TiCoCl₆ [No. 148] by HSE -> calculated bandgap energy 2.90 eV